RbSc3Ta2W2O16 (0 0 1) in C2/m by HSE06, as a correction to r2SCAN → E_vac − E_C (HSE06) 3.03 eV, ionisation energy (IE) of the most stable crystal face calculated with HSE06 7.48 eV
Cs2Rb6K6Si4Te3F24 in R-3m, (0001) surface by HSE06, as a correction to r2SCAN (remark: about 0.8 eV more on a face of like energy) → E_vac − E_C (HSE06) -0.12 eV, ionisation energy (IE) of the most stable crystal face calculated with HSE06 2.94 eV
Ra3Mo2O9 (0 1 0) in Cm by HSE06, as a correction to r2SCAN+U (remark: a learned potential puts a cut that couldn't be used 0.25 J/m² lower) → E_vac − E_C (HSE06) 2.67 eV, E_vac − E_VBM (HSE06) 6.33 eV
SrDy2Al2O7 in I4/mmm, (001) surface by HSE06, with the vacuum from r2SCAN (remark: 4f levels left out) → E_vac − E_C (HSE06) 0.30 eV, ionisation energy (IE) of the most stable crystal face calculated with HSE06 5.82 eV